DFT results

Crystal & Symmetry & System & Method & Remark & Surface energy per unit area [J/m²] & experiment \\
\hline
Sr2RhO5 & Pna21 & (010) facet & r2SCAN & - & 0.62 & - \\
YAgO2 & P63/mmc & (10-10) facet & r2SCAN & - & 0.84 & - \\
Nb3Pd & Pm-3n & (211) facet & r2SCAN & - & 2.39 & - \\
Ti3BO & Pnma & (010) facet & PBEsol & - & 2.45 & - \\
L21 Co2CrSi & - & (111) facet & r2SCAN & - & 2.82 & - \\
Ca2PbSnPo3Te & Pmmm & (001) facet & r2SCAN+rVV10 & - & 0.38 & - \\
β-B2O3 & Cmc21 & (010) facet & r2SCAN+rVV10 & - & 0.83 & B2O3 (phase not stated): mean surface energy = 0.096 J/m² (solid) \\
Ti2NiB3 & Pmmm & (112) facet, treated as non-magnetic & r2SCAN & - & 2.96 & - \\
K4MgP2 & R-3m & (10-17) facet & r2SCAN & - & 0.28 & - \\
Sr2FeRuO6 & P1 & (010) facet & r2SCAN & may be polar & 1.42 & - \\
Zr3RuO & Cmcm & (130) facet & r2SCAN & - & 1.79 & - \\
SiI3 & R-3 & (10-14) facet & r2SCAN & - & 0.03 & - \\